At the HISS level, an O vacancy with 2 of its neighboring O swapped for 2 N, near the a-ZrO2/a-Al2O3 interface (0.1 Å into the amorphous Al2O3 from interface 1) (remark: one site in one model; a metastable level in HSE06; the defect moves or rebonds away from this site; includes a wider rearrangement of the stack; the same calculation in HSE06 missed its lab check) shows a Fermi level above the amorphous ZrO2 VBM at which charge states +1 and 0 have equal formation energy of 2.95 eV.